DFT-r2SCAN predicts that MnCr$_2$S$_4$ (manganese thiochromite) in No. 2 (remark: doubtful) has an energy of formation of -1.10 eV per atom. PET-OMat-S (machine-learned potential) gives Sn$_2$Si$_3$ in No. 160 an energy of formation of 0.15 eV per atom. r2SCAN+rVV10 predicts that MgPb$_2$I$_6$ in No. 12 has an energy of formation of -1.15 eV per atom. SevenNet-l3i5 (machine-learned potential) gives TaRhIr2 in P4/mmm an energy of formation of -0.66 eV per atom. DFT-HSE06 gives Ti$_2$V$_2$CN in No. 44 an energy of formation of -0.96 eV per atom. DFT-r2SCAN gives Ac$_4$SeS$_3$Cl$_4$ in No. 215 an energy of formation of -2.66 eV per atom. DFT-HSE06 gives Ba$_2$PtO$_4$ in No. 65 (remark: doubtful: two programs disagree under PBEsol) an energy of formation of -1.79 eV per atom. DFT-r2SCAN predicts that LaLuS$_2$ in No. 160 has an energy of formation of -2.25 eV per atom. PET-OMat-S (machine-learned potential) gives Ru$_3$InSiGe in No. 139 an energy of formation of -0.26 eV per atom. TM gives In2AsAlSb4 in Pm an energy of formation of 0.11 eV per atom. DFT-HSE06 predicts that CrWCl$_2$F$_4$ in No. 12 (remark: doubtful: it includes the strain energy of another functional's geometry) has an energy of formation of -2.07 eV per atom. DFT (LDA) predicts that Ba$_2$CaS$_3$ in No. 164 has an energy of formation of -2.22 eV per atom. PET-OMAD-S (machine-learned potential) gives Y3TaN4 in Cmmm an energy of formation of -1.75 eV per atom. PET-MAD-S 1.6 (machine-learned potential) gives Cd5Se4Te in I4/mmm an energy of formation of -0.59 eV per atom. r2SCAN+rVV10 predicts that Lu2IrNi3 in R-3m has an energy of formation of -0.62 eV per atom. DFT-r2SCAN gives Sc$_3$C in No. 193 an energy of formation of -0.34 eV per atom. r2SCAN+SOC predicts that ordered HgS0.25Se0.25Te0.5 in P3m1, no. 156 has an energy of formation of -0.21 eV per atom. DFT-PBEsol gives Al$_3$Au$_4$Zn in No. 123 an energy of formation of -0.29 eV per atom. optB86b-vdW gives ZnIn$_4$P$_4$S in No. 160 (remark: doubtful: it includes the strain energy of another functional's geometry) an energy of formation of -0.30 eV per atom. DFT-HSE06 predicts that Li$_4$AgAu$_3$O$_4$ in No. 12 has an energy of formation of -0.89 eV per atom. PET-OMat-S (machine-learned potential) gives Fe$_2$Ni in No. 227 an energy of formation of 0.18 eV per atom. DFT-HSE06 predicts that SnMoS$_2$Te$_2$ in No. 187 (remark: doubtful: it includes the strain energy of another functional's geometry) has an energy of formation of -0.22 eV per atom. r2SCAN+rVV10 gives CdCu$_6$Si in No. 187 (remark: doubtful: it includes the strain energy of another functional's geometry) an energy of formation of 0.02 eV per atom. r2SCAN+SOC gives YLaSi2 in Pmc21 an energy of formation of -0.82 eV per atom. DFT-r2SCAN predicts that Cs$_3$RbPb$_4$Br$_{12}$ in No. 6 has an energy of formation of -1.61 eV per atom. DFT-PBEsol gives SrNiAuAg in No. 160 an energy of formation of -0.18 eV per atom. r2SCAN+SOC predicts that Ba$_3$Mg$_3$Pd$_3$Zn$_2$Cd in No. 8 (remark: doubtful: it includes the strain energy of another functional's geometry) has an energy of formation of -0.44 eV per atom. HSE06+D3(BJ) predicts that NbSe2Br2 in P-1 has an energy of formation of -0.98 eV per atom. DFT-r2SCAN gives ZrPd$_6$In in No. 123 an energy of formation of -0.71 eV per atom. SevenNet-0 (machine-learned potential) gives TiNI (titanium nitride iodide) in No. 129 (remark: doubtful: it includes the strain energy of another functional's geometry) an energy of formation of -1.13 eV per atom. DFT-r2SCAN gives Na2SnO3 in C2/c an energy of formation of -1.82 eV per atom. In the lab, Na2SnO3 (phase not stated) shows a formation enthalpy of -1154 kJ/mol. vdW-DF3-opt1 gives LaAu$_5$ in No. 191 an energy of formation of -0.46 eV per atom.